Computed values

| crystal | space group | system | method | remark | result |
|---|---|---|---|---|---|
| Ca2NiTe4O10Cl2 | P-1 | neutral missing chlorine atom (VCl), 38-atom simulation cell, with respect to the elemental phases | PBEsol | - | ΔEf 2.41 eV |
| SrLaRh2N2 | P-4m2 | - | LDA | - | N(E) within ~0.4 eV of EF 0.396 states/eV per atom |
| WMo3C4 | Pmn21 | (100) facet, 4.3 Å thin film | PBEsol | - | N(E) within ~0.2 eV of EF 0.693 states/eV per atom |
| Ag2HgO4 | I41/a | neutral native oxygen interstitial (O_i), periodic cell with 28 atoms | PBE0 | - | calculated largest spacing between adjacent energy levels near the Fermi level 2.525 eV; calculated energy separation between the highest filled and lowest empty states 2.525 eV |
| Y4CTe2 | P-1 | silicon on the carbon site (SiC), substituted fraction x = 1/5 | r²SCAN | - | N(E) within ~0.4 eV of EF 0.585 states/eV per atom |
| AuAgSn2 | P21/m | (010) facet, 6.5 Å thin film | WC | doubtful | N(E) within ~0.2 eV of EF 0.394 states/eV per atom |
| YScCS | R3m | nitrogen on the carbon site (NC), substituted fraction x = 1/13 | r²SCAN | - | cell length a 3.584 Å; lattice parameter c 18.36 Å; average distance from the impurity site to the 6 nearest atoms 2.440 Å; change in average atomic volume -0.618 % |
| Sm2CN2O2 | P-3m1 | (11-20) facet, 9.5 Å thin film | PBEsol | doubtful | γ_surf 0.85 J/m^2 |
| Ba6IrPt | R-3 | - | PBEsol | - | atomic volume 45.4 Å³/atom |
| K2CdSbH | P21/m | (100) surface, 21.2 Å film | LDA | - | EA 0.88 eV |
| PbZnSeTe | - | thallium on the lead site (TlPb) in a sheet, substituted fraction x = 1/9 | HSE06 | doubtful | E_vac − E_VBM 5.97 eV |
| Ba2AuSb | P4/mmm | lanthanum on the barium site (LaBa), substituted fraction x = 1/16 | PBEsol | - | substitutional energy -0.17 eV |